DFT results

A dilute fluorine substitutional on boron (FB) in AlB2-type TaB2 was studied in r2SCAN meta-GGA (remark: with a chemical potential of -0.46 eV for the replaced atom), where its solution energy relative to the elemental solute equals 0.57 eV. Within r2SCAN meta-GGA, Pt2Ni5Cr (Pbam) is found to have a size of the spin moment per chromium atom with spin-orbit interaction included of 2.79 μB, a size of the spin moment per platinum atom with spin-orbit interaction included of 0.23 μB and a total spin magnetization with SOC of 3.82 μB per formula unit. A neutral vacant samarium site (VSm) in SmTl9Te6 (I4/m) (Sm-rich chemical potentials) was studied in r2SCAN+rVV10 (remark: ends as Tl on Sm's site beside a vacancy of Tl), where its E_form equals 4.66 eV. monoclinic FeAsO4 (P21/c) was studied in r2SCAN with spin–orbit coupling, where its MAE density equals 0.033 MJ/m³ and its magnetocrystalline energy equals 0.015 meV per magnetic atom. Within r2SCAN with spin–orbit coupling, Mn3Ru (Immm) is found to have a MAE density of 0.43 MJ/m³ and a magnetocrystalline energy of 0.050 meV per magnetic atom. Within HSE06 with spin–orbit coupling, Sr5P3F (P6_3/mcm) is found to have a S (undoped, τ ∝ 1/DOS, 900 K) of 825 μV K⁻¹. Within an optimally tuned hybrid with spin-orbit coupling, GaSb-I (after r2SCAN+rVV10 structural relaxation) is found to have a computed E_g (direct) of 0.54 eV. In experiments on it, the band gap is 0.72 eV (sphalerite, at Γ). AgMgPdF6 (C2/c) was studied in r2SCAN meta-GGA, where its total magnetic moment per atom equals 0.11 μ_B/atom. beta-TiAl2O5 was studied in r2SCAN meta-GGA, where its polaronic electron mass equals 8.6 mₑ. Within HSE06 hybrid DFT, InGeIrO6 (P-31c) is found to have a computed E_g (direct) of 1.08 eV. BaSrHgAs2 (Cmc21) was studied in r2SCAN+rVV10, where its zz component of the Hg electric-field-gradient tensor in its principal axis system equals 13.2 ×10²¹ V/m², its mercury electric field gradient (EFG) asymmetry parameter equals 0.86, its Hg quadrupolar coupling constant C_Q (absolute value) equals 124 MHz and its highest pure quadrupole resonance frequency of mercury equals 69.1 MHz. Gold-197 Mössbauer spectra of Zn4Au2Pt (Cmmm) was studied in r2SCAN meta-GGA, where its ΔE_Q(Au) equals 1.31 mm/s, its zz component of the Au electric-field-gradient tensor in its principal axis system equals 12.1 ×10²¹ V/m² and its gold electric field gradient (EFG) asymmetry parameter equals 0.35. Ag2PtSc3 (P4/mmm) was studied in r2SCAN meta-GGA, where its zz component of the Pt electric-field-gradient tensor in its principal axis system equals -6.26 ×10²¹ V/m² and its platinum electric field gradient (EFG) asymmetry parameter equals 0.00. C on As's site in Hf2RhIrAs2 (Pm) (site 1b at 0.12 0.5 0.88) was studied in HSE06 hybrid DFT (remark: further charges may be stable), where its (+/−) transition level above the valence band equals 0.14 eV and its (+/−) transition level below the conduction band equals 0.42 eV. FeRb4S4 (P4_2/nmc) was studied in r2SCAN with spin–orbit coupling, where its orbital contribution to the Fe magnetic moment with spins oriented along the c axis equals 0.023 μB, its orbital contribution to the S magnetic moment with spins oriented along the c axis equals 0.004 μB and its orbital moment μ_L of Fe for spins parallel to the a axis equals 0.036 μB. NbTi2Sc (P4/mmm) was studied in r2SCAN with spin–orbit coupling, where its orbital contribution to the Ti magnetic moment with spins oriented along the c axis equals -0.024 μB and its orbital moment μ_L of Ti for spins parallel to the a axis equals -0.020 μB.